Simulation summary

crystal	symmetry	system	method	remark	A_iso(⁸⁹Y) [MHz]	⁸⁹Y uniaxial hyperfine constant (A∥ − a_iso)/2 [MHz]
cubic Y2O3	Ia-3	F on O's site next to N on O's site, charge -1, spin 1/2, about C1 symmetry, nucleus: Y with 5 O at 2.23 to 2.36 Å and 1 F at 2.32 Å, with the most spin	PBEsol on HSE06 geometries	hardly checked against measurements for such a metal; this charge is never the stable one; the orbital term is left out, and may be large; the isotropic part lacks core polarization	-35.1	-2.87